Calculated properties

MnCaAs2 (Imm2, No. 44) was studied in r²SCAN, where its average volume per atom equals 21.2 Å3/atom.
Within r²SCAN, CaZnGa (P-6m2) is found to have a net magnetization of 0.00 μB per atom.